Calculated properties

When an O atom (bonded to 2 In and 2 Zn; 1.77 Å from the defect) at interstitial H (charge +1; as a hydroxyl; nearest metals Zn at 2.4 Å, Zn at 2.4 Å, In at 2.7 Å, In at 2.7 Å and In at 2.7 Å) in InGaZnO₄ in a low-density amorphous state at 5.24 g/cm³ is calculated with r2SCAN (remark: such values missed their lab check; a learned potential made the glass; the sign means little, as η is near 1), the quadrupole coupling C_Q of ¹⁷O is 1.50 MHz and the field-gradient asymmetry η is 0.96.